Simulation summary

HSE06@PBE gives the (11-20) surface of GeSi2 in P-3m1 (3.9 Å film, hydrogen-capped) an IP of 5.44 eV.